Calculated properties

| Crystal | Space group | System | Method | Remark | Spin density integrated over the atom's Voronoi cell [electrons] |
|---|---|---|---|---|---|
| 3C-silicon carbide | F$\bar{4}$3m, #216 | $\mathrm{Ag_{Si}}$ center, 3C polytype, charge +1, spin 1, about C3v symmetry, nucleus: C with 4 Si at 1.89 Å, 2.92 Å from the atom with the most spin, mean of 3 alike | r2SCAN on HSE06 geometries | - | 0.029 |
| monoclinic HfO2 | P21/c | Ba on Hf's site next to Zr on Hf's site, charge -1, spin 1/2, about C1 symmetry, nucleus: Hf with 7 O at 2.04 to 2.21 Å, 2.16 Å from the atom with the most spin | DD-PBE0 on HSE06 geometries | this charge is never the stable one | -0.006 |